the gas-phase dissociation Si2F6⁻ → SiF3⁻ + SiF3, parent molecule: hexafluorodisilane / ωB97M-V//ωB97X-D3(BJ) (remark: not checked against measurements) / dissociation energy at 0 K 1.80 eV
gaseous Ti(SiH3)(OMe)3⁻, doublet, anion of: trimethoxo(silyl)titanium / ωB97X-D3(BJ) / largest O-Ti-Si angle 108 degrees